Within r2SCAN, PbGeO4 (space group P21/c, No. 14) is found to have a mean Pb–neighbor distance (6 nearest neighbors) of 2.211 Å and a mean Ge–neighbor distance (6 nearest neighbors) of 1.924 Å.
Within r2SCAN, PbSnSSe (space group P2/m, No. 10) is found to have a mean Pb–neighbor distance (6 nearest neighbors) of 3.034 Å.
SnPb4SeTe4 (space group C2/m) was studied in r2SCAN, where its mean Pb–neighbor distance (6 nearest neighbors) equals 3.225 Å and its mean Sn–neighbor distance (6 nearest neighbors) equals 3.182 Å.
Cd3PbSn2S6 (space group Pm, No. 6) was studied in PBEsol, where its mean Pb–neighbor distance (6 nearest neighbors) equals 2.921 Å and its mean Cd–neighbor distance (6 nearest neighbors) equals 2.754 Å.